{"formula": "HfTaSi4", "sg": "P21/m", "xc": "DFT (LDA)", "density of electronic states g(E) within roughly 0.4 eV on either side of the Fermi level [states/eV per atom]": 0.396}
{"formula": "FeCoB", "sg": "Ima2", "case": "+1.5% (001) epitaxial strain, {100} in tetragonal indexing", "xc": "DFT-PBEsol", "density of electronic states g(E) within roughly 0.4 eV on either side of the Fermi level [states/eV per atom]": 0.816, "spin polarisation near the Fermi level [%]": -32.04, "highest spin moment of any atom [Bohr magnetons]": 1.937}